compound; symmetry; system; functional; remark; result
the reaction cyclo[CH2CH2CH2CH2CH]* → cyclo[CH2CH2CH2CHCH]* + H* on Si/Ti-terminated C54-TiSi2(131) (axes a < b < c); -; -; rev-vdW-DF2; not checked against measurements; reaction energy for separately adsorbed reactants and products 0.27 eV
H2O2 adsorbed at the a-Al2O3 surface with an F density of 7.2 per nm²; -; non-dissociative adsorption, θ = 0.90 nm⁻²; r2SCAN+rVV10; "one small patch, and a learned potential made the glass; the surface is metastable, as it has a lower form; a bond of the surface opens"; "adsorption-induced deformation energy of the surface 0.49 eV; adsorbate deformation energy 0.05 eV; interaction energy (E_int) of the distorted fragments, adsorbate and surface -1.89 eV; nonlocal dispersion contribution to the adsorption energy -0.13 eV; change in vibrational zero-point energy (ZPE) due to adsorption 0.09 eV; harmonic wavenumber of the highest-frequency adsorbate mode 3738 cm⁻¹"
a shorted capacitor of polar (Pca21) Hf0.5Zr0.5O2 (111) between Pt(111) electrodes; -; 6 cation planes thick, ordered alloy, fcc Pt strained to fit the film, abrupt single-domain model, polarization counted from cubic fluorite, with 1/2 O removed for each outermost cation at its top interface, polarized away from the top interface; PBEsol with a finer k-mesh on r2SCAN+rVV10 geometries; "not checked against measurements; an electrode reconstructed in the reference capacitor; includes any change in the interface's reconstruction"; uncorrected ΔE_red (stoichiometric → reduced interface, vs. O2 at 0 K) 2.28 eV per O removed
gaseous Sn(dmamp); -; name: (1-dimethylamino-2-methyl-2-propoxo)tin; G0W0@ωB97X-D3(BJ)//ωB97X-D3(BJ); not checked against measurements; "IE of occupied level 1, numbered from the top with degenerate levels merged 5.6 eV; IE of occupied level 2, numbered from the top with degenerate levels merged 8.7 eV; IE of occupied level 3, numbered from the top with degenerate levels merged 9.1 eV; IE of occupied level 4, numbered from the top with degenerate levels merged 9.2 eV; IE of occupied level 5, numbered from the top with degenerate levels merged 9.5 eV; IE of occupied level 6, numbered from the top with degenerate levels merged 10.0 eV"
wurtzite AlN; -; Zn_Al–Ga_Al, charge +1, spin 1, about Cs symmetry, nucleus: Al with 4 N at 1.87 to 1.90 Å, 3.75 Å from the atom with the most spin, mean of 2 alike; r2SCAN on HSE06 geometries; the isotropic part lacks core polarization; "isotropic hyperfine parameter a for ²⁷Al -11.4 MHz; ²⁷Al dipolar hyperfine coupling b (A_∥ = a_iso + 2b) 0.47 MHz"
HfN; Fm-3m; unsupported (100) film with a thickness of 2.25 nm, made, 10 atomic layers thick, [011] transport direction, T = 300 K; r²SCAN; not checked against measurements; "ballistic electrical conductance per unit transverse length 29.8 G₀/nm; ballistic electrical conductance divided by cross-section area 1.02 ×10¹⁵ S/m²; ballistic conductance per area normalized to the bulk value 0.887; relative conductivity σ/σ_bulk (constant-τ approximation, same τ for both) 0.781"
INT2 structure on the aqueous-phase pathway for Mo–O scission of MoO2(OH)-OMoO2OH (a molecular model of MoO3) by the HF2⁻ anion; -; "1 further explicit water, etchant at 1 mol/L, a path on which the metal first binds the new group; at this point: with the bond whole and a new group other than water on the metal"; ωB97M-V/SMD//B3LYP-D4; -; "Wiberg bond index of the Mo–O bond to the leaving group 0.56; IAO net charge q(Mo) of the central atom 1.95 e; IAO atomic charge on the departing O atom -0.80 e"
Si–F cleavage reaction of Si(OH)3-F with OH⁻ in water; -; 6 extra explicit H2O, [etchant] = 1 M, associative pathway; LC-ωPBE-D3(BJ)/SMD//B3LYP-D4; this method missed its lab check; "Gibbs energy change ΔG for forming the prereaction complex from the separated reactants at 25 °C -29.1 kJ mol⁻¹; Gibbs free energy of the first transition state (Si-O bond formation and H transfer) relative to the separated reactants at 25 °C 32.3 kJ mol⁻¹; ΔG(INT) vs. separated reactants (adduct, 25 °C) -20.0 kJ mol⁻¹; G(TS2) − G(separated reactants) for the Si–F bond-breaking step at 25 °C 1.2 kJ mol⁻¹; Gibbs free energy of the product complex relative to the separated reactants at 25 °C -43.1 kJ mol⁻¹"
amorphous In-Ga oxide (In:Ga = 1:5); -; "O atom (bonded to 3 Ga; 3.16 Å from the defect) at an O vacancy (charge 0; the missing O was bonded to 1 In and 2 Ga; nearest metals Ga at 1.4 Å, In at 2.0 Å, Ga at 2.7 Å, Ga at 2.9 Å and Ga at 3.3 Å)"; r²SCAN; "not checked against measurements; a learned potential made the glass; with the core hole its sign may differ"; "initial-state chemical shift of the O 1s binding energy from its mean in the defect-free film 0.49 eV; change in the atom's initial-state O 1s binding energy on introducing the defect 0.52 eV"
diamond-cubic Ge; Fd-3m; Bi on Ge's site next to a vacancy of Ge, at the measured lattice, charge 0, spin 1/2, about Cs symmetry, nucleus: Ge with 3 Ge at 2.46 to 2.49 Å, 3.59 Å from the atom with the most spin; HSE; "probably depends on the cell's size; sensitive to the k-mesh; rough, as it's sensitive to the k-mesh; the isotropic part lacks core polarization"; "isotropic ⁷³Ge hyperfine constant 10.3 MHz; uniaxial part (A∥ − A_iso)/2 of the Ge-73 hyperfine tensor 2.08 MHz"
MoS2; -; lattice Mo atom given an initial recoil energy, 2H phase, CN = 6 (S), 150-atom supercell, T = 0 K, r2SCAN+rVV10 lattice parameters, v₀ ∥ [-1 0.52 0.48 0.11], 36° from a bond axis, miss distance 0.9 Å to the Mo atom 3.0 Å ahead, single MD trajectory, 32.6 eV PKA; HSE06 on r2SCAN geometries; not checked against measurements; trajectory maximum of E_pot − E_pot(perfect crystal) 25.02 eV
a P vacancy near the interface of Al2O3 on In-terminated InP(001); -; 1.9 Å into the InP from interface 2, the lower cation-terminated (001) face of InP against Al2O3, at a site bonded to 4 In; HSE; one site in one model; "total spin magnetic moment (q = -3) 0.00 μB; smallest In-In interatomic distance across the vacant site (charge state -3) 3.04 Å"
periodic (110) heterostructure of alternating BaTiO3 and BaZrO3 perovskite layers; -; 3 and 1 cation planes in turn, stress-free, space group Pmm2, pseudocubic axes a ≤ b, single domain at 0 K and fixed strain; GGA-PBEsol; "the same calculation in r2SCAN+rVV10 missed its lab check; the cell is polar, so this may be a frozen ferroelectric's response"; "directionally averaged static relative permittivity ε_r 138; out-of-plane static dielectric constant 161; a-axis static dielectric constant 195; b-axis static dielectric constant 195; static relative permittivity along the c axis 25.5"
AuAl2; Fm-3m; dissolved Sn, rich limits set by the pure elements or spontaneous vacancies, ignoring other compounds; optB86b-vdW on r2SCAN geometries; the same calculation in r2SCAN missed its lab check; "equilibrium activation energy for diffusion by the Al vacancy mechanism, relative to its most stable site (Au-rich limit) 1.64 eV; Q (V_Al mechanism, equilibrium, Al-rich, from the most stable site) 2.42 eV"
α-cristobalite SiO2(101) with 4.9 Q³ silanols/nm²; -; "C atom (in C2H6GaO3; bonded to 3 H and Ga) of the adsorbed product of the step O-GaMe2* + O3 → O-GaMe(OOOMe)* (earlier: GaMe3 binds at O-H and loses Me as CH4), adsorbed at a surface density of 0.61 × 10¹⁴ per cm²"; r2SCAN ΔSCF on r2SCAN+rVV10 geometries; "its lab check passed, but had no case like this; the product may have lower forms"; C 1s BE (vs. E_vac of the adsorbate-free surface, one-point calibration to experiment) 289.82 eV
uncovered (111) face of iridium; -; "C atom (in CO; bonded to O, and to 3 Ir of the surface) of the adsorbed product of the step CCTBA → CO* + C11H10Co2O5* (CCTBA dissociates at its Co-C bond), adsorbed at a surface density of 0.98 × 10¹⁴ per cm²"; PBEsol ΔSCF on r2SCAN+rVV10 geometries; "not checked against measurements; the product may have lower forms"; core-level C 1s binding-energy shift (relative to C bonded to O and Co in gaseous CCTBA, a mean over 6 such atoms, after adding the adsorbate-free surface's work function) -2.00 eV
ScCp3 adsorbed on Al/Sc-terminated Al3Sc(111) precovered with 10.3 Sc per nm²; -; slab area 2.03 × 10⁻¹⁴ cm² per cell; r2SCAN+rVV10//rev-vdW-DF2; "the same calculation in rev-vdW-DF2 missed its lab check on clean surfaces; may include the slab's own magnetism; an adsorbed state may be short-lived; it may split as it lands; it binds differently on the clean surface"; adsorption energy penalty vs. the clean surface (positive = weaker binding) -2.76 eV
third transition state in the aqueous cleavage of the Si-O bond of Si(OH)F2-OH by F⁻ with NH4⁺; -; "3 further explicit waters, etchant at 1 mol/L, its parts already together, associative path; at this point: Si-O breaks and H transfer"; ωB97M-V/SMD//B3LYP-D4; -; "Wiberg bond index of the Si–O bond to the leaving group 0.38; IAO net charge q(Si) of the central atom 2.01 e; IAO atomic charge on the departing O atom -0.72 e"
RuCl2(CO)3 adsorbed on Ru/Si-terminated CsCl-type RuSi(110) precovered with 6.2 CH3 per nm²; -; slab area 0.97 × 10⁻¹⁴ cm² per cell; rev-vdW-DF2; "the surface itself rearranges; the layer rearranges into a higher form than its reference, and a lower one may exist; an adsorbed state may be short-lived"; "shortest adsorbate-to-substrate Ru–Si bond distance 2.42 Å; shortest Ru-Ru bond length at the adsorbate/surface interface 2.85 Å; shortest adsorbate-to-substrate C–Ru bond distance 2.08 Å; shortest adsorbate-to-substrate Cl–Si bond distance 2.57 Å; shortest adsorbate-to-substrate Cl–Ru bond distance 2.57 Å; maximum Ru-C bond length within the adsorbate 2.02 Å"
gaseous La(iPr-fmd)2; -; name: bis(N,N'-diisopropylformamidinato)lanthanum; G0W0@ωB97X-D3(BJ)//ωB97X-D3(BJ); not checked against measurements; "IE of occupied level 13, numbered from the top with degenerate levels merged 13.1 eV; IE of occupied level 14, numbered from the top with degenerate levels merged 13.5 eV; IE of occupied level 15, numbered from the top with degenerate levels merged 13.7 eV; IE of occupied level 16, numbered from the top with degenerate levels merged 14.4 eV; IE of occupied level 17, numbered from the top with degenerate levels merged 15.1 eV; IE of occupied level 18, numbered from the top with degenerate levels merged 16.4 eV"
a-InGaZnO (In:Ga:Zn = 2:1:2); -; "H atom (neighbours In at 1.80 Å (which has 5 O), In at 1.96 Å (5 O); nearest O at 2.47 and 2.48 Å) at an O vacancy with one H 3.5 Å away (charge -1; as H on metal; the missing O was bonded to 2 In and 1 Zn; the metals nearest to the vacant site are In at 1.6 Å, Zn at 1.7 Å, Zn at 1.8 Å, In at 3.6 Å and Zn at 4.0 Å)"; LAK on r2SCAN geometries; "such values missed their lab check, which had only other elements; a learned potential made the glass; metals trap two of the electrons, and in HSE06 such forms are almost never as stable as charge +1"; "²H quadrupolar coupling constant (C_Q) 0.079 MHz; asymmetry η_Q of the quadrupole coupling tensor 0.02"
PtAl; P2_13; unsupported (100) film with a thickness of 0.73 nm, made, film of 6 atomic layers, two mixed Al/Pt surfaces cut 0.92 Å above the underlying Al/Pt layer, top surface covered with an ordered oxygen adlayer of 4.2 atoms nm⁻²; PBEsol on rescaled r2SCAN geometries; not checked against measurements; oxygen adsorption energy ΔE_ads per adatom (referenced to ½ O2, negative if favorable, without zero-point correction) -2.74 eV
wurtzite GaN; P6_3mc; Mn_Ga–F_N, charge -1, spin 5/2, about C1 symmetry, nucleus: N with 3 Ga at 1.89 to 1.92 Å and 1 Mn at 2.09 Å, 2.09 Å from the atom with the most spin; PBEsol on HSE06 geometries; -; "isotropic part of the nitrogen-14 hyperfine tensor 1.96 MHz; axial part b of the ¹⁴N hyperfine interaction (A∥ = a_iso + 2b) 0.51 MHz; ¹⁴N quadrupole coupling constant e²qQ/h -1.38 MHz; spin density integrated over the atom's Voronoi cell 0.090 electrons"
polar orthorhombic (Pca21) Hf0.5Zr0.5O2 with Ca on 6.25% of the cation sites and compensating vacancies on 3.12% of the O sites; -; in-plane lattice fixed to the polar phase's (001) plane at 0% biaxial strain, most stable orientation of this phase, one Hf15Zr15Ca2O62 special quasirandom structure; r2SCAN+rVV10; -; "mean net Bader charge of Ca 1.58 e; mean net Bader charge of Hf 2.72 e; mean net Bader charge of Zr 2.68 e; mean net Bader charge of O -1.36 e"
a-InGaZnO (In:Ga:Zn = 1:2:1); -; "In atom (with a share of the trapped electrons; neighbours O at 2.20, 2.31, 2.38 and 2.39 Å; nearest metal Zn at 2.74 Å; 3.99 Å from the defect) at interstitial H (charge -1; as a hydroxyl; nearest metals Zn at 2.5 Å, Ga at 2.5 Å, Ga at 2.6 Å, Zn at 2.9 Å and Ga at 3.1 Å)"; r²SCAN; "a learned potential made the glass; it may ionize in a larger cell; metals trap two of the electrons, and in HSE06 such forms are almost never as stable as charge +1; includes a lasting rearrangement of the glass"; gain ΔN_s in sphere-integrated s-state occupation, referenced to the same atom in the defect-free system 0.22
hydroxylated monoclinic HfO2(-111), with 2.3 terminal OH and 2.3 bridging OH per nm²; -; S atom (bonded to C, and to Hf of the surface) of intact adsorbed COS, coverage 0.76 per nm²; PBEsol ΔSCF on r2SCAN+rVV10 geometries; "not checked against measurements; at best metastable, as a reacted form is lower"; chemical shift ΔE_b of the sulfur 2p3/2 binding energy relative to sulfur bonded to carbon in COS vapour -3.43 eV
product complex for the gas-phase ligand-exchange reaction WH(O)Cl3 + AlH3 → WH2(O)Cl2 + AlH2Cl; -; spin singlet; PBE0-D3(BJ)//ωB97X-D3(BJ) (ωB97X-V for some structures); not checked against measurements; enthalpy change from the free reactants at 298 K -177.4 kJ mol⁻¹
HfC; Fm-3m; dissolved Si, rich limits set by the pure elements or spontaneous vacancies, ignoring other compounds; optB86b-vdW on r2SCAN geometries; "the same calculation in r2SCAN missed its lab check; this route is in doubt"; "Q (V_Hf mechanism, equilibrium, Hf-rich, from the most stable site) 13.69 eV; equilibrium activation energy for diffusion by the Hf vacancy mechanism, relative to its most stable site (C-rich limit) 9.44 eV"
Y3Al5O12 garnet; -; point defect Cu_Al, Wyckoff 16a site, 6-fold coordinated by O, mean neighbour distance 1.92 Å; r²SCAN; -; "net atomic charge of Cu from Bader analysis, defect charge state +2 1.59 e; net atomic charge of Cu from Bader analysis, defect charge state +1 1.56 e; net atomic charge of Cu from Bader analysis, defect charge state 0 1.52 e; net atomic charge of Cu from Bader analysis, defect charge state -1 1.26 e; net atomic charge of Cu from Bader analysis, defect charge state -2 0.76 e"
non-crystalline GeSe2; -; reaction Se-Se + H2S → Se-SH + H-Se of one molecule with one Se-Se bond, at one 2.36 Å bond picked as typical, with the attacked Se bonded to 1 Ge and 1 Se, and the leaving Se to 1 Se and 1 Ge at an angle of 101° to the bond; PBE0-D3(BJ) on r2SCAN+rVV10 geometries; a learned potential made the glass; "calculated Γ-point band gap of the cell before the molecule is introduced 2.36 eV; calculated HOMO–LUMO gap of the reactant-complex cell at Γ 2.37 eV; calculated supercell band gap at Γ in the product state 2.35 eV"
bare TiN(100); -; ordered monolayer of the phosphonic acid C11H23O3P (R-PO(OH)2 → RPO3H* + ½ H2, R = undec-10-enyl), 4.48 molecules per nm², 2 per cell; rev-vdW-DF2; "this kind of calculation missed its lab check; such changes were mostly too negative"; ΔΦ 0.70 eV
regular As–As bond with 2 extra H near the interface of As-terminated In0.5Ga0.5As(001) capped by Al2O3; -; in the In0.5Ga0.5As layer, 1.2 Å from its lower arsenic-terminated (001) boundary with Al2O3 (interface 2); HSE; "one site in one model; one charge is only metastable; the passivant doesn't stay bonded at the defect; includes a wider rearrangement of the stack; its depth differs with its charge; this method missed its lab check"; "(+2/+1) charge transition level above the VBM of In0.5Ga0.5As -0.33 eV; (+2/0) charge transition level above the VBM of In0.5Ga0.5As -0.43 eV"